1. CuInSnSe4 (No. 82), (2 1 3) surface plane: r2SCAN+rVV10 (remark: may be polar) surface formation energy 0.60 J m-2
2. Ti6Pd7Al16 (No. 225), (3 3 1) surface plane: r2SCAN+rVV10 surface formation energy 1.93 J m-2
3. MgBe2Te3 (No. 36), (0 1 0) surface plane: r2SCAN+rVV10 surface formation energy 0.47 J m-2
4. Hf3TaAl2C2 (No. 156), (0001) surface plane: LDA surface formation energy 2.09 J m-2
5. Cu2Ta4O11 (No. 15), (1 1 1) surface plane: r²SCAN surface formation energy 1.18 J m-2
6. Mg5VO6 (No. 12), (1 3 1) surface plane: r2SCAN+U surface formation energy 1.14 J m-2
7. ordered TlHf0.125Ti0.875WO5F (No. 8), (1 1 -1) surface plane: r²SCAN (remark: perhaps lowered by a distortion) surface formation energy 1.01 J m-2
8. Li2BaTe2 (P-3m1), (01-12) surface: r²SCAN surface formation energy 0.31 J m-2